Formula & Space group & Method & Remark & ΔH$_{f}$ [eV per atom] & experiment \\
\hline
tetragonal SrGaAlS$_{4}$ & No. 125 & HSE06 & - & -1.4 & - \\
tetragonal CaMgAu$_{2}$Al & No. 119 & BEEF-vdW & - & -0.6 & - \\
orthorhombic potassium aluminate & No. 33 & PBEsol & - & -2.6 & KAlO2 (Pbca): formation enthalpy = -1141 kJ/mol (298 K) \\
NbZr3Ti2N6 & P-3m1 & PBEsol & - & -1.8 & - \\
orthorhombic Mg$_{2}$Ru$_{3}$In & No. 65 & WC & - & 0.2 & - \\
monoclinic Ca$_{2}$ZnO$_{2}$Br$_{2}$ & No. 12 & MACE-MPA-0 (machine-learned potential) & - & -2.3 & - \\
monoclinic Lu$_{2}$ScZrP$_{4}$ & No. 10 & revTPSS & doubtful: it includes the strain energy of another functional's geometry & -1.7 & - \\
SrCa2S3 & P-3m1 & PBEsol & - & -2.2 & - \\
Y4MoAl3 & I4/mmm & OFR2 & - & -0.3 & - \\
triclinic CdSc$_{2}$SeTe$_{3}$ & No. 1 & PBEsol & - & -0.8 & - \\
BeHg2Te3 & Cmc21 & LAK & doubtful: it includes the strain energy of another functional's geometry & -0.1 & - \\
tetragonal In$_{3}$PTe$_{2}$ & No. 139 & WC & doubtful: it includes the strain energy of another functional's geometry & -0.2 & - \\
tetragonal SrMgIn$_{3}$ & No. 119 & HSE06 & doubtful: it includes the strain energy of another functional's geometry & -0.4 & - \\
tetragonal AgZrZn$_{2}$ & No. 123 & SOGGA & - & -0.2 & - \\
monoclinic Zr$_{2}$NiGe & No. 11 & vdW-DF-C09 & doubtful: it includes the strain energy of another functional's geometry & -0.7 & - \\
monoclinic K$_{2}$HgPbO$_{4}$ & No. 10 & PBEsol & - & -1.1 & - \\